non-crystalline InGaZnO4, O atom (bonded to 2 In and 1 Ga; 3.03 Å from the defect) at interstitial H (charge -1; as H on metal; nearest metals In at 1.7 Å, Ga at 2.4 Å, In at 2.6 Å, In at 3.1 Å and In at 3.2 Å) | HSE06 on r2SCAN geometries (remark: such values missed their lab check; a learned potential made the glass; usually not the lowest form at this charge) | C_Q (e²qQ/h) of ¹⁷O: 3.43 MHz